Computed values

r2SCAN meta-GGA gives Y2ZnIn3 (space group Cm) a mean atomic volume of 23.9 Å^3/atom.

DFT (PBEsol) gives Sc2SiO5 (space group #36) a K_0 of 138 GPa.